DFT-r2SCAN gives hexagonal Al2Rh3Ba in P6/mmm (in the unit cell of BaRh3Sn2) a directionally averaged bare plasma frequency of 4.721 eV, a free-carrier plasma energy in the ab plane of 3.186 eV, a c-axis Drude plasma frequency of 6.824 eV, a ρ_0λ averaged over transport directions of 14.49 10⁻¹⁶ Ω m², a ρ_0λ within the basal plane of 25.27 10⁻¹⁶ Ω m² and an out-of-plane (c-axis) ρλ product of 7.814 10⁻¹⁶ Ω m².
mBEEF predicts that ZnTe in F-43m (+6.75% shear strain between [001] and [110]) has a strain-induced change in total energy of 14.00 meV/atom and a shear stress of 2.295 GPa.
HSEsol gives monoclinic Ti4CO in P2/m a calculated band-gap energy of 0.00 eV.
vdW-DF3-opt1 gives orthorhombic Ga2InP2Sb in Imm2 an average volume per atom of 24.7 Å³ per atom.